Calculated properties

formula  space group  case  functional  ΔE vs. the undeformed cell [meV per atom]  mean in-plane normal stress in the tension-positive convention [GPa]
Ge2N2O  Cmc21  +1% (001) biaxial strain, out-of-plane dimension fixed  PET-MAD-S 1.6 (machine-learned potential)  1.731  1.937